Simulation summary

Crystal  Space group  Method  Result
Li6Nb2O7  P-1  HSE06 hybrid DFT  theoretical least direct gap 1.44 eV; theoretical band gap with spin-orbit coupling 1.29 eV
Sr3LaRhO6  R-3c  HSE06 hybrid DFT  theoretical least direct gap 3.81 eV; theoretical band gap with spin-orbit coupling 3.75 eV
AgNiTiS3  P2_1/m  HSE06 hybrid DFT  theoretical least direct gap 1.11 eV
Bi2SbS4Cl  C2/m  HSE06 hybrid DFT  theoretical least direct gap 1.01 eV; theoretical band gap with spin-orbit coupling 0.13 eV; theoretical least direct gap with spin-orbit coupling 0.64 eV
FrCl4  P1  HSE06 hybrid DFT  theoretical least direct gap 3.03 eV; theoretical band gap with spin-orbit coupling 3.03 eV; theoretical least direct gap with spin-orbit coupling 3.03 eV
CdAlRhO4  P4_122  HSE06 hybrid DFT  theoretical least direct gap 3.48 eV; theoretical band gap with spin-orbit coupling 3.40 eV
Ag2CdSiSe3S  Cm  GW (G0W0@r²SCAN)  theoretical least direct gap 1.77 eV; quasiparticle weight at valence top 0.77; quasiparticle weight at conduction bottom 0.80; theoretical band gap with spin-orbit coupling 1.66 eV; theoretical least direct gap with spin-orbit coupling 1.74 eV
SrMnPtO6  P312  r2SCAN meta-GGA  theoretical least direct gap 0.39 eV; theoretical band gap with spin-orbit coupling 0.00 eV
Ba2Cu2US5  C2/m  HSE06 hybrid DFT  theoretical least direct gap 1.82 eV
Zn4O(PO4)2  P2_1  r2SCAN meta-GGA  theoretical least direct gap 3.39 eV
KMgSb  P4/nmm  HSE06 hybrid DFT  theoretical least direct gap 1.89 eV; theoretical band gap with spin-orbit coupling 1.67 eV; theoretical least direct gap with spin-orbit coupling 1.69 eV
TlPaOS2  P4/mmm  HSE06 hybrid DFT  theoretical least direct gap 2.35 eV; theoretical band gap with spin-orbit coupling 1.99 eV; theoretical least direct gap with spin-orbit coupling 2.07 eV